Simulation summary

1. Cr4AgZnTe5Se3 (Cm): DFT-r2SCAN density of states within about 0.4 eV of the Fermi level 0.271 states/eV per atom, spin polarisation near the Fermi level 29.50 %, largest spin moment on one atom 3.172 μB, energy of mixing from Cr4AgZnTe8 and Cr4AgZnSe8 in the F-43m structure 22.14 meV/atom
2. NaAgC2 (P4/mmm): DFT-HSE06 elastic constant C44 3.51 GPa, Poisson's ratio (Hill average) 0.286